First-principles data

When tetragonal CuAg<sub>4</sub> (space group P4/nmm, No. 129) is calculated with r²SCAN, the ε″ (interband, 0.5 eV) is 12, the ε″ (interband, 0.75 eV) is 7.8, the ε″ (interband, 1 eV) is 3.2, the ε″ (interband, 1.25 eV) is 1.5, the ε″ (interband, 1.5 eV) is 1.3 and the ε″ (interband, 2 eV) is 1.3. When monoclinic CaPtSn<sub>2</sub> (space group P2<sub>1</sub>/m, No. 11) is calculated with r²SCAN, the ε″ (interband, 0.5 eV) is 37, the ε″ (interband, 0.75 eV) is 31, the ε″ (interband, 1 eV) is 23, the ε″ (interband, 1.25 eV) is 17, the ε″ (interband, 1.5 eV) is 15 and the ε″ (interband, 2 eV) is 13. We ran r²SCAN on orthorhombic ScIrH<sub>3</sub> (space group Cmcm, No. 63) and found that its ε″ (interband, 0.5 eV) is 2.5, its ε″ (interband, 0.75 eV) is 2.1, its ε″ (interband, 1 eV) is 4.6, its ε″ (interband, 1.25 eV) is 2.9, its ε″ (interband, 1.5 eV) is 2.2 and its ε″ (interband, 2 eV) is 3.1. We ran r²SCAN on SrCu5In2 (space group Immm) and found that its ε″ (interband, 0.5 eV) is 85, its ε″ (interband, 0.75 eV) is 59, its ε″ (interband, 1 eV) is 48, its ε″ (interband, 1.25 eV) is 32, its ε″ (interband, 1.5 eV) is 20 and its ε″ (interband, 2 eV) is 9.7. When Ca2PtIn (space group Amm2) is calculated with r²SCAN, the ε″ (interband, 3 eV) is 6.4 and the ε″ (interband, 5 eV) is 3.6. When tetragonal La<sub>2</sub>RuAu (space group P4/mmm, No. 123) is calculated with r²SCAN, the ε″ (interband, 3 eV) is 15 and the ε″ (interband, 5 eV) is 7.3. When BaNi2P4 (space group I4/mmm) is calculated with r²SCAN, the ε″ (interband, 0.5 eV) is 24, the ε″ (interband, 0.75 eV) is 14, the ε″ (interband, 1 eV) is 8.9, the ε″ (interband, 1.25 eV) is 6.6, the ε″ (interband, 1.5 eV) is 15 and the ε″ (interband, 2 eV) is 12. We ran r²SCAN on monoclinic Sr<sub>2</sub>Ru<sub>2</sub>Ge<sub>2</sub>C (space group C2/m, No. 12) and found that its ε″ (interband, 0.5 eV) is 18, its ε″ (interband, 0.75 eV) is 16, its ε″ (interband, 1 eV) is 15, its ε″ (interband, 1.25 eV) is 17, its ε″ (interband, 1.5 eV) is 13 and its ε″ (interband, 2 eV) is 13.